Calculated properties

SCAN predicts that the (10-11) surface of Ge5Si (P-62m) (8.8 Å film, hydrogen-capped) has an ionisation energy of 4.84 eV.
DFT-r2SCAN gives RhPd2Cu9 (P4/mmm) a lattice constant a of 3.657 angstrom and a lattice parameter c of 11.04 angstrom.
DFT-r2SCAN predicts that a S_C center (site 1 of 4) in ordered Hf2.5Zr0.5C2N (P3m1) (1-in-16 replacement) has a lattice constant a of 3.284 angstrom, a lattice parameter c of 16.07 angstrom, a ⟨dNN⟩ (dopant site, 6-fold coordination) of 2.435 angstrom and a relative change in volume per atom of 1.515 %.
DFT-HSE06 gives a P_S center in FrNa2AsS4 (I-42m) (1-in-16 replacement) a substitution energy E_sub of 2.34 eV.
DFT-PBEsol predicts that the (100) surface of tantalum tin selenide Ta2SnSe4 (Imm2) (6.8-Å-thick slab) has a surface energy σ of 1.01 J/m2.
optPBE-vdW predicts that a 2D form of RuTlOCl4 has a D(E) averaged from about 0.4 eV below to about 0.4 eV above EF of 0.446 states/eV per atom.
DFT-PBEsol gives the Ag-Cu-Pd compound Ag4CuPd5 (Amm2) a D(E) averaged from about 0.4 eV below to about 0.4 eV above EF of 0.674 states/eV per atom and an alloy formation enthalpy from the I4/mmm parent compounds Ag2Cu3 and Ag2Pd3 of -27.13 meV/atom.
PET-OMat-S (machine-learned potential) predicts that a (001)-oriented rock-salt InSe surface (Fm-3m) (17.4-Å-thick slab) has a surface energy σ of 0.15 J/m2.
HSE12s predicts that ZrSeHI (R3m) has a calculated energy gap of 2.27 eV.
r²SCAN+rVV10 predicts that Ni substituting for Ir in IrCoPt (I4mm) (1 in 18) has a D(E) averaged from about 0.4 eV below to about 0.4 eV above EF of 1.000 states/eV per atom, a spin polarization ratio near the Fermi energy of -1.95 % and a maximum spin magnetic moment on a single atom of 2.123 Bohr magnetons.
HISS gives the (11-20) surface of Zr-Au-In compound ZrAuIn (P6_3mc) (11.4-Å-thick slab) an E_vac − EF of 4.42 eV.
PET-OMat-S (machine-learned potential) predicts that the hafnium copper germanide Hf2CuGe (P2_1/m) has a lowest zone-centre optic mode frequency (negative when imaginary) of 78.92 cm^-1.